DFT results

Task: estimate the PET-OMAD-S+D3(BJ) (machine-learned potential) result for MoReS6Ta (space group Cm).
Answer: lowest ω_opt(Γ) (< 0 if imaginary) 106.5 cm^-1

Q: What does HSE give for a neutral O vacancy (next to 2 In) in Ba2InO3Br (space group P4/nmm) (28-atom cell)?
A: The calculated largest energy gap near the Fermi level is 1.562 eV and the calculated occupied-unoccupied gap is 1.562 eV.

Q: What does GGA-PBEsol give for BaSr5N3H3 (space group P31m)?
A: The isotropic aggregate VS is 2.343 km/s and the ΘD (elastic) is 288.1 K.

Task: estimate the SOGGA11 result for Ca2PdPt2Sr2 (space group R3m).
Answer: volume 28.0 Å³ per atom

Task: estimate the optB88-vdW result for a (001) surface slab of AlW (about 12 Å thick ({100} on the underlying cubic axes), with Si for the outermost Al).
Answer: near-Fermi-level density of states (DOS, window half-width ≈ 0.2 eV) 0.398 states/eV per atom

Task: estimate the GGA-PBEsol result for a (10-10) slab of LiInSe2 (lithium indium diselenide) (space group R-3m) (7.9 Å film).
Answer: E_vac − EF 5.23 eV

Q: What does r²SCAN give for a neutral Ge-on-Fe antisite (site 2 of 2) in Fe6AlGe (space group P-6m2) (24-atom cell)?
A: The near-Fermi-level density of states (DOS, window half-width ≈ 0.4 eV) is 0.558 states/eV per atom, the spin polarisation near the Fermi level is -35.81 %, the total magnetization of the cell is 42.57 μ_B and the largest on-site spin moment is 2.667 μ_B.

Q: What does MS-PBEl give for a Ga-for-B substitution (9-fold site) in B2NbZr (space group C2) (1 in 14)?
A: The near-Fermi-level density of states (DOS, window half-width ≈ 0.4 eV) is 0.395 states/eV per atom.